Computed values

With MS0, we obtain for a (110)-oriented Hf2InB2 surface (Cmmm) (12.1 Å thick film) (remark: doubtful: it includes the strain energy of another functional's geometry) an E_surf of 2.30 J m⁻². With LDA, we obtain for Bi substituting for W in WMo3Se7Te (P3m1) (substituted fraction x = 1/4) (remark: doubtful: the moment doesn't fit the electron count, so bands are partly filled on this k-mesh) a cell spin magnetic moment of 0.555 μB and a largest atomic spin magnetic moment of 0.124 μB. Calculations on a (110)-oriented Ge3Se4 surface (C2/m) (7.1 Å thick film) with LDA yield a WF of 5.08 eV. With rev-vdW-DF2, we obtain for the (11-20) surface of NbAu2 (P6/mmm) (4.6 Å film) (remark: doubtful: it includes the strain energy of another functional's geometry) an E_surf of 1.67 J m⁻². Calculations on a freestanding sheet of HfSnS4 (C2/c) (layer number N = 1) with r²SCAN+D3(BJ) yield a conduction band minimum below the vacuum level of 5.63 eV. Calculations on a (11-20)-oriented CdZn2S3 surface (R3m) (3.9 Å thick film) with PBEsol yield an E_surf of 0.36 J m⁻². With MACE-MPA-0 (machine-learned potential), we obtain for MgZr3N4 (I4/mmm) a bulk modulus B of 209 GPa. Calculations on a (11-20)-oriented Co3Ag surface (P-6m2) (6.4 Å thick film) with PBEsol yield a DOS near E_F (about ±0.2 eV) of 0.982 states/eV per atom, a spin polarization near the Fermi level of -73.40 % and a largest atomic spin magnetic moment of 1.900 μB. With OFR2, we obtain for CrFeIr2 (Pmm2) a DOS near E_F (about ±0.4 eV) of 0.955 states/eV per atom. With LDA, we obtain for N substituting for O (next to 2 Hf and 1 Sn) in HfSnO4 (Pmn21) (12.5% N doping) a cell spin magnetic moment of 1 μB and a largest atomic spin magnetic moment of 0.635 μB. Calculations on thallium(III) chloride (TlCl3) (C2/m) with rev-vdW-DF2 yield a polycrystalline shear modulus in the Voigt-Reuss-Hill approximation of 6.66 GPa, an isotropic Young's modulus in the Voigt–Reuss–Hill (VRH) scheme of 17.31 GPa and a Poisson's ratio (Voigt–Reuss–Hill average) of 0.299. Calculations on a (001)-oriented MgLa2 surface (Cmcm) (14.3 Å thick film) with SCAN+rVV10 (remark: doubtful: the cells may differ in a second way, such as a distortion that only some of them made, so their differences needn't come from the stated change) yield a WF of 3.18 eV.